* C8H16O5Sn (C2/c, #15): r2SCAN+rVV10 V/N 9 Å³ per atom
* Ta2V3Ge (P63/mmc): r²SCAN maximum ρλ over the transport axes 14.8 ×10⁻¹⁶ Ω m²
* NaAg2Cl5 (Cmcm): r2SCAN+rVV10 4d orbital population per Ag atom (occupied states) 9.5, occupied Ag 4d band center relative to the valence band maximum -3.27 eV, 3p orbital population per Cl atom (occupied states) 5.5, occupied Cl 3p band center relative to the valence band maximum -2.45 eV
* Y3Pd2Ga3Ge (P-62m, #189): r²SCAN imaginary part of the interband dielectric function at 3 eV 17, imaginary part of the interband dielectric function at 5 eV 7.3
* C9H8N2O2S (P21): r2SCAN+rVV10 energy above the hull (EAH) 295 meV per atom, energy of cohesion 4.95 eV per atom, mass density 1.57 g/cm3
* C12H10Cl2N2Zn (P-1): r2SCAN+rVV10 elastic stiffness constant C44 11.9 GPa, elastic stiffness constant C55 13.9 GPa, elastic stiffness constant C66 13.0 GPa, elastic stiffness constant C14 -5.6 GPa, elastic stiffness constant C15 -0.7 GPa, elastic stiffness constant C16 -1.4 GPa
* NiW3(PO4)6 (P1, #1): r2SCAN+U elastic stiffness constant C44 50.8 GPa, elastic stiffness constant C55 53.8 GPa, elastic stiffness constant C66 50.2 GPa, elastic stiffness constant C14 18.2 GPa, elastic stiffness constant C15 1.1 GPa, elastic stiffness constant C16 -0.3 GPa
* UOs2 (Fd-3m): r²SCAN U atomic magnetic moment μ(U) 1.90 Bohr magnetons, Os atomic magnetic moment μ(Os) -0.10 Bohr magnetons
* TlAgS (Pnma): r²SCAN compression modulus 34 GPa
* Sc6FeCo (I4/mmm): r²SCAN real part of the dielectric constant at a wavelength of 633 nm 0.99, imaginary part of the dielectric constant at a wavelength of 633 nm 14
* PdPtSn4 (P4/mmm): r²SCAN (remark: metallic, and in good metals electrons carry most of the heat) carrier thermal conductivity at 300 K according to the Wiedemann–Franz law 59 W/mK, bulk modulus divided by modulus of rigidity 3.68, compressional wave velocity 3.76 km s⁻¹, transverse elastic wave velocity vt 1.68 km s⁻¹, average sound velocity 1.90 km s⁻¹, TD 200 K, theoretical minimum κL 0.50 W/mK
* KNa2Cl3 (P-3m1): r2SCAN + spin-orbit coupling energy separation of the spin-split valence bands 0.00 meV, k-linear spin-splitting coefficient of the valence band 0.00 eV Å, CB spin splitting 0.00 meV, k-linear conduction-band spin-splitting coefficient 0.00 eV Å
* Cs5AgSb2 (R-3m, #166): HSE06 calculated VBM–CBM gap 1.5 eV
* Ca4YZn5 (P4/mmm): r²SCAN V/N 24 Å³ per atom
* C10H14AgNO6S (P2_1, #4): r2SCAN+rVV10 mean Bader atomic volume of silver 22.4 Å^3, mean Bader atomic volume of carbon 9.9 Å^3, mean Bader atomic volume of oxygen 17.9 Å^3, mean Bader atomic volume of nitrogen 14.1 Å^3, mean Bader atomic volume of hydrogen 3.8 Å^3, mean Bader atomic volume of sulfur 5.0 Å^3
* YAsOSe2 (P4/nmm): r2SCAN+rVV10 me* 0.12 m₀
* PaSc2Os3 (P-3m1, #164): r²SCAN formation energy per atom -0.5 eV per atom
* C13H11Cl2NO2S (P-1, #2): r2SCAN+rVV10 elastic stiffness constant C44 4.0 GPa, elastic stiffness constant C55 4.8 GPa, elastic stiffness constant C66 6.1 GPa, elastic stiffness constant C14 0.9 GPa, elastic stiffness constant C15 0.3 GPa, elastic stiffness constant C16 3.2 GPa
* K5AuSb2 (R-3m, #166): r2SCAN+rVV10 V/N 36 Å³ per atom
* YNbON2 (Pmc2_1, #26): r2SCAN shifted to the HSE06 gap direct optical absorption onset E_onset at 1 μm⁻¹ 3.30 eV, calculated absorption edge offset above Eg 0.09 eV, direct optical absorption onset E_onset at 10 μm⁻¹ 3.80 eV, 589 nm absorption coefficient due to k-conserving transitions 0.00 per μm, maximum theoretical PV efficiency for a 0.5-micrometer-thick absorber (direct absorption only) 2.1 %
* Ce2Mo2C3 (C2/m, #12): r²SCAN maximum ρλ over the transport axes 28.9 ×10⁻¹⁶ Ω m²
* Ca5Mg4In4 (I4/m, #87): r²SCAN formation energy per atom -0.4 eV per atom
* Y3P2Se (Immm): r²SCAN mean Bader atomic volume of yttrium 15.3 Å^3, mean Bader atomic volume of phosphorus 31.1 Å^3, mean Bader atomic volume of selenium 31.1 Å^3
* Na2PbSnF6 (R3): r²SCAN V/N 16 Å³ per atom